Simulation summary

With r2SCAN, we obtain for a neutral missing N atom in Ti4C3N in R-3m, No. 166 (32-atom supercell) a mean density of states in a window of roughly ±0.4 eV centred on EF of 0.214 states/eV per atom. With PBE, we obtain for a neutral missing Zr atom in ordered Hf0.5Zr0.5 in P-6m2, No. 187 (36-atom supercell) a mean density of states in a window of roughly ±0.4 eV centred on EF of 0.940 states/eV per atom. With r2SCAN+D3(BJ)-ATM, we obtain for a neutral native C interstitial in Ti6CN5 in P-1, No. 2 (24-atom supercell) a mean density of states in a window of roughly ±0.4 eV centred on EF of 0.382 states/eV per atom. Calculations on a neutral missing Mo atom (site 2 of 2) in Mo2WNbS8 in P3m1, No. 156 (36-atom supercell) with GFN1-xTB (tight binding) yield a mean density of states in a window of roughly ±0.4 eV centred on EF of 0.493 states/eV per atom. With PBEsol, we obtain for NbW3Se8 in Pmm2 a mean density of states in a window of roughly ±0.4 eV centred on EF of 0.293 states/eV per atom. With r2SCAN, we obtain for TaNbP2 in Imm2 a mean density of states in a window of roughly ±0.4 eV centred on EF of 0.211 states/eV per atom. With PBEsol, we obtain for B incorporated on the C sublattice in Si7C in P-43m, No. 215 (1-in-4 replacement) (remark: doubtful) a mean density of states in a window of roughly ±0.4 eV centred on EF of 0.143 states/eV per atom. Calculations on ordered Zr0.25Ti0.75Si in Cmc21, No. 36 with AM05 yield a mean density of states in a window of roughly ±0.4 eV centred on EF of 0.410 states/eV per atom. Calculations on Sr2TiRuO6 in P4/mmm with r2SCAN+rVV10 yield a mean density of states in a window of roughly ±0.4 eV centred on EF of 0.273 states/eV per atom, a spin polarisation near the Fermi level of -15.45 % and a largest single-site spin moment (m_max) of 0.656 μB. Calculations on beta-tin-type InSb in I-4m2, No. 119 (ε_biaxial = -0.8%, strain plane (001)) with r2SCAN yield a mean density of states in a window of roughly ±0.4 eV centred on EF of 0.382 states/eV per atom. With rVV10, we obtain for Mo2WTaS8 in Pmm2, No. 25 a mean density of states in a window of roughly ±0.4 eV centred on EF of 0.290 states/eV per atom. With optB88-vdW, we obtain for Re3WB8 in Cm, No. 8 a mean density of states in a window of roughly ±0.4 eV centred on EF of 0.254 states/eV per atom. With GFN1-xTB (tight binding), we obtain for a neutral missing W atom in WNbS2Se2 in P-6m2, No. 187 (24-atom supercell) (remark: doubtful: it relaxed to a cell whose proportions differ from the given one's by over 8%) a mean density of states in a window of roughly ±0.4 eV centred on EF of 0.831 states/eV per atom. With PBE+D3(BJ), we obtain for a neutral missing Se atom (site 2 of 3) in ordered HfS0.5Se0.75Te0.75 in P3m1, No. 156 (36-atom supercell) a mean density of states in a window of roughly ±0.4 eV centred on EF of 0.295 states/eV per atom. Calculations on Hf4CN3 in Pm-3m, No. 221 with r2SCAN yield a mean density of states in a window of roughly ±0.4 eV centred on EF of 0.252 states/eV per atom. With PBE, we obtain for Ge incorporated on the Si sublattice (next to 1 Mo, 6 Si, 4 Ti and 1 W) in ordered TiW0.5Mo0.5Si2 in Pmm2, No. 25 ((001) biaxial strain ε∥ = +1.5% (ordered-cell indexing), 25% Ge) a mean density of states in a window of roughly ±0.4 eV centred on EF of 0.461 states/eV per atom. With r2SCAN, we obtain for a 2D sheet of FeI2 (in-plane strain εxx = εyy = +0.5%) (remark: not the ground state) a mean density of states in a window of roughly ±0.4 eV centred on EF of 0.770 states/eV per atom, a spin polarisation near the Fermi level of -99.75 % and a largest single-site spin moment (m_max) of 3.520 μB. With r2SCAN+D3(BJ), we obtain for a neutral missing Se atom (site 4 of 6) in TaHfSe3Te in Pm, No. 6 (24-atom supercell) a mean density of states in a window of roughly ±0.4 eV centred on EF of 0.474 states/eV per atom. With LDA, we obtain for W incorporated on the Mo sublattice in orthorhombic Mo2C (12.5% W-doped) a mean density of states in a window of roughly ±0.4 eV centred on EF of 0.542 states/eV per atom. Calculations on AgTaS3 in Cmcm with PBEsol yield a mean density of states in a window of roughly ±0.4 eV centred on EF of 0.066 states/eV per atom. Calculations on SnTiSe4 in Imma, No. 74 with PBE yield a mean density of states in a window of roughly ±0.4 eV centred on EF of 0.348 states/eV per atom. Calculations on W substituting for Sc (site 2 of 5) in ScZr in P3m1 (20% W) with rSCAN yield a mean density of states in a window of roughly ±0.4 eV centred on EF of 1.272 states/eV per atom. With PBE, we obtain for Ge5C in P-1 a mean density of states in a window of roughly ±0.4 eV centred on EF of 0.105 states/eV per atom. With PBE, we obtain for a neutral Al vacancy in WAlBi in I4mm (27-atom cell) a mean density of states in a window of roughly ±0.4 eV centred on EF of 0.466 states/eV per atom. Calculations on a neutral Pb vacancy in PtHg2GaPb2 in R-3m (24-atom cell) with LDA yield a mean density of states in a window of roughly ±0.4 eV centred on EF of 0.420 states/eV per atom. Calculations on Hf6C5 in C2/m, No. 12 with LDA yield a mean density of states in a window of roughly ±0.4 eV centred on EF of 0.230 states/eV per atom. With r2SCAN, we obtain for a neutral missing Zr atom in Zr3CN in R3c, No. 161 (30-atom supercell) a mean density of states in a window of roughly ±0.4 eV centred on EF of 0.550 states/eV per atom. With LDA, we obtain for CuIrBeLi in F-43m, No. 216 a mean density of states in a window of roughly ±0.4 eV centred on EF of 0.251 states/eV per atom. Calculations on N incorporated on the C sublattice (site 1 of 3) in SnC in P3m1, No. 156 (1-in-12 replacement) with r2SCAN yield a mean density of states in a window of roughly ±0.4 eV centred on EF of 0.115 states/eV per atom. Calculations on As substituting for S (site 4 of 4) in TaMo3S8 in P-6m2 (1 in 24) with PBE+D3(BJ) yield a mean density of states in a window of roughly ±0.4 eV centred on EF of 0.267 states/eV per atom. With PBE, we obtain for a neutral missing W atom (site 3 of 3) in ordered W0.75Mo0.25N in P3m1, No. 156 (32-atom supercell) a mean density of states in a window of roughly ±0.4 eV centred on EF of 0.605 states/eV per atom. Calculations on Pd incorporated on the Ni sublattice in Ni2Al3 in R-3m, No. 166 (25% Pd-doped) with PBE yield a mean density of states in a window of roughly ±0.4 eV centred on EF of 0.636 states/eV per atom.